Calculated properties

ordered Rb0.5Na1.5O (space group P-3m1), in the unit cell of RbAg3O2 by DFT-LDA (remark: doubtful: the gap is so narrow that the bands may be inverted) → hole mass (harmonic mean over directions) 0.687 m_e
LiBSiO4 (space group I-4), in the unit cell of LiBGeO4 by GGA-PBE (remark: doubtful) → hole mass (harmonic mean over directions) 2.529 m_e
LuAl3O6 (space group R3) by GGA-PBE (remark: doubtful) → hole mass (harmonic mean over directions) 2.296 m_e
AuSbV2O7 (space group C2), +3% biaxial strain in the (001) plane, other dimensions held by GGA-PBEsol (remark: doubtful) → hole mass (harmonic mean over directions) 1.801 m_e
Ca2OF2 (space group Cmmm) by GGA-PBEsol (remark: doubtful) → hole mass (harmonic mean over directions) 2.550 m_e
InB4N3As2 (space group Cm) by r2SCAN+rVV10 → hole mass (harmonic mean over directions) 0.525 m_e
hexagonal diamond (carbon), 2 GPa by LDA (VWN) → hole mass (harmonic mean over directions) 0.463 m_e; vs measured: C (diamond, Fd-3m): hole mass 1.1 m_e (single crystal, 1e+16 carriers per cm³, 300 K, type IIb, p-type, optical)
CdZnGe2O6 (space group R3) by GGA-PBEsol (remark: doubtful) → hole mass (harmonic mean over directions) 2.590 m_e
GeSb2SeTe3, sheet, -2.4% biaxial strain in its plane by RPBE → hole mass (harmonic mean over directions) 0.248 m_e
Al3PAs2 (space group P3m1) by r2SCAN+rVV10 → hole mass (harmonic mean over directions) 0.299 m_e, shear modulus (Hill average) 46.70 GPa, Young's modulus (Hill average) 117.8 GPa, elastic constant C11 153.5 GPa, elastic constant C12 51.21 GPa
Rb2Au2I5Cl (space group Cm), (100) biaxial strain, ε_∥ = -3%, ε_⊥ = 0 by GGA-PBEsol (remark: doubtful: the gap is so narrow that the bands may be inverted) → hole mass (harmonic mean over directions) 0.196 m_e
LaBiAl2O6 (space group P42/mcm), under biaxial strain of -3% in the (001) plane by GGA-PBEsol → hole mass (harmonic mean over directions) 0.535 m_e, energy relative to the unstrained cell 23.28 meV/atom, mean in-plane stress, positive in tension -11.88 GPa